DFT results

Within PBE+D3(BJ), Ga₄TeSe₂S in P3m1 (-1.2% biaxial strain parallel to (0001)) is found to have an E(ε) − E(0) of 2.429 meV per atom and a direction-averaged in-plane stress σ_ip (positive for tension) of -1.326 GPa.

GaZrSrSb in Amm2 (+1% strain applied along the [100] axis) was studied in SevenNet-0 (machine-learned potential) (remark: doubtful: it relaxed to a cell whose proportions differ from the given one's by over 8%), where its E(ε) − E(0) equals 0.349 meV per atom and its uniaxial stress (tension positive) equals 0.394 GPa.

SnGe₂Si₃N₈ in C2 (+2% biaxial strain parallel to (001)) was studied in DFT (PBEsol), where its E(ε) − E(0) equals 10.96 meV per atom and its direction-averaged in-plane stress σ_ip (positive for tension) equals 7.970 GPa.

rock-salt LiCl in Fm-3m (+1.6% biaxial strain in the (110) plane) was studied in PET-OMAD-S (machine-learned potential), where its E(ε) − E(0) equals 1.826 meV per atom and its direction-averaged in-plane stress σ_ip (positive for tension) equals 1.099 GPa.

half-Heusler LuNiSb in F-43m (+2.4% biaxial strain in the (111) plane) was studied in DFT-LDA, where its E(ε) − E(0) equals 13.56 meV per atom and its direction-averaged in-plane stress σ_ip (positive for tension) equals 4.986 GPa.

Within PET-MAD-S 1.6+D3(BJ) (machine-learned potential), Mg2GeO4 in P-3m1 (+0.8% uniaxial strain along [11-20]) is found to have an E(ε) − E(0) of 0.318 meV per atom and a uniaxial stress (tension positive) of 1.195 GPa.

Within GFN1-xTB (tight binding), B₂NP in R3m (+2% (0001) biaxial strain, out-of-plane dimension fixed) is found to have an E(ε) − E(0) of 10.82 meV per atom and a direction-averaged in-plane stress σ_ip (positive for tension) of 9.545 GPa.

Within PET-OMat-S (machine-learned potential), ordered Hf₀.₇₅Zr₀.₂₅O₂ in P4̄m2 (+1.6% (110) biaxial strain, out-of-plane dimension fixed) is found to have an E(ε) − E(0) of 7.250 meV per atom and a direction-averaged in-plane stress σ_ip (positive for tension) of 6.083 GPa.

Ge₃SiC in R3m (-2% strain applied along the [0001] axis) was studied in PET-OMat-S (machine-learned potential), where its E(ε) − E(0) equals 4.273 meV per atom and its uniaxial stress (tension positive) equals -3.691 GPa.

Ge₇C in P4̄3m (+3% biaxial strain parallel to (001)) was studied in DFT (PBEsol) (remark: doubtful), where its E(ε) − E(0) equals 14.34 meV per atom.

Rb2AgInCl6 double perovskite in Fm-3m (-1.5% biaxial strain in the (001) plane, other dimensions held) was studied in DFT (PBEsol), where its E(ε) − E(0) equals 3.529 meV per atom and its direction-averaged in-plane stress σ_ip (positive for tension) equals -1.307 GPa.

Within PBE+D3(BJ), MgH4ZnO4 in P2/m (-1.2% biaxial strain in the (100) plane) is found to have an E(ε) − E(0) of 1.775 meV per atom and a direction-averaged in-plane stress σ_ip (positive for tension) of -2.564 GPa.

In4Ga3P6As in Cm (+1.12% shear strain between [010] and [100]) was studied in PET-OMat-S (machine-learned potential), where its E(ε) − E(0) equals 0.430 meV per atom and its shearing stress (τ) equals 0.509 GPa.

TaNbAsP in Imm2 (-0.5% biaxial strain in the (100) plane) was studied in DFT (PBE), where its E(ε) − E(0) equals 0.857 meV per atom and its direction-averaged in-plane stress σ_ip (positive for tension) equals -1.519 GPa.

natrite (Na₂CO₃) (+1.2% biaxial strain parallel to (001)) was studied in DFT-LDA, where its E(ε) − E(0) equals 1.297 meV per atom and its direction-averaged in-plane stress σ_ip (positive for tension) equals 1.609 GPa.

Within rigid-ion Morse (force field), ordered Mg₀.₅Zn₀.₅O in Pmn2₁ (+1% (001) biaxial strain, out-of-plane dimension fixed) is found to have an E(ε) − E(0) of 2.194 meV per atom and a direction-averaged in-plane stress σ_ip (positive for tension) of 2.773 GPa.

Within non-SCC DFTB (tight binding), quartz (SiO₂) in P3₂21 (-3% (0001) biaxial strain, out-of-plane dimension fixed) is found to have an E(ε) − E(0) of 5.671 meV per atom and a direction-averaged in-plane stress σ_ip (positive for tension) of -2.642 GPa.

SnGe₃Si₂N₈ in Pm (+3.6% (001) biaxial strain, out-of-plane dimension fixed) was studied in r2SCAN meta-GGA, where its E(ε) − E(0) equals 34.76 meV per atom and its direction-averaged in-plane stress σ_ip (positive for tension) equals 12.66 GPa.

YLuSi2O7 in C2 (+1.6% biaxial strain in the (001) plane, other dimensions held) was studied in PET-OMAD-S (machine-learned potential), where its E(ε) − E(0) equals 5.816 meV per atom and its direction-averaged in-plane stress σ_ip (positive for tension) equals 4.419 GPa.

NbYO₄ in I4̄m2 (-1.2% biaxial strain parallel to (100)) was studied in DFT (PBEsol), where its E(ε) − E(0) equals 4.433 meV per atom and its direction-averaged in-plane stress σ_ip (positive for tension) equals -3.912 GPa.

Li2CdSiTe4 in I-4 (+2.25% shear strain between [100] and [001]) was studied in PW91 (remark: doubtful: it includes the strain energy of another functional's geometry), where its E(ε) − E(0) equals 0.740 meV per atom.

Within PET-OMat-S (machine-learned potential), ordered Sc₀.₅In₀.₅N in R3̄m (-2.4% (0001) biaxial strain, out-of-plane dimension fixed) is found to have an E(ε) − E(0) of 20.54 meV per atom and a direction-averaged in-plane stress σ_ip (positive for tension) of -11.82 GPa.

Within r2SCAN meta-GGA, theta-Ga₂Cu (+4.5% (001) biaxial strain, out-of-plane dimension fixed) (remark: doubtful) is found to have an E(ε) − E(0) of 30.06 meV per atom.

Within DFT (PBE), cubic perovskite TiSrO₃ (+4.5% biaxial strain parallel to (001)) is found to have an E(ε) − E(0) of 46.97 meV per atom and a direction-averaged in-plane stress σ_ip (positive for tension) of 12.56 GPa.

Within DFT (PBEsol), Ga₂InB₂P₅ in I4̄m2 (-0.5% biaxial strain parallel to (001)) is found to have an E(ε) − E(0) of 0.592 meV per atom and a direction-averaged in-plane stress σ_ip (positive for tension) of -0.954 GPa.

TiOsP in P-62m (-1% biaxial strain in the (10-10) plane) was studied in DFT (PBEsol), where its E(ε) − E(0) equals 4.230 meV per atom and its direction-averaged in-plane stress σ_ip (positive for tension) equals -4.697 GPa.

Within DFT (PBEsol), Cu2InAlO4 in P-3m1 (+3% biaxial strain in the (10-10) plane, other dimensions held) (remark: doubtful) is found to have an E(ε) − E(0) of 24.60 meV per atom and a direction-averaged in-plane stress σ_ip (positive for tension) of 11.36 GPa.

Within MACE-MPA-0 (machine-learned potential), Ti3IrSi4 in Pm (+0.5% biaxial strain in the (001) plane) is found to have an E(ε) − E(0) of 0.427 meV per atom and a direction-averaged in-plane stress σ_ip (positive for tension) of 0.949 GPa.

ordered MgS₀.₅Se₀.₅ in P3m1 (uniaxially strained by +2% along [0001], zero transverse strain) was studied in DFT (PBEsol), where its E(ε) − E(0) equals 2.187 meV per atom and its uniaxial stress (tension positive) equals 1.480 GPa.

BN in P63/mmc (+2% biaxial strain in the (0001) plane, other dimensions held) was studied in GFN1-xTB (tight binding), where its E(ε) − E(0) equals 23.44 meV per atom and its direction-averaged in-plane stress σ_ip (positive for tension) equals 19.44 GPa.

Within SCAN, InGaAsSb in Pmm2 (+1.5% biaxial strain in the (010) plane, other dimensions held) is found to have an E(ε) − E(0) of 4.679 meV per atom and a direction-averaged in-plane stress σ_ip (positive for tension) of 1.847 GPa.

beta-Si₃N₄ ([0001]–[112̄0] shear strain: +2.25%) was studied in GFN1-xTB (tight binding), where its E(ε) − E(0) equals 1.281 meV per atom and its shearing stress (τ) equals 1.609 GPa.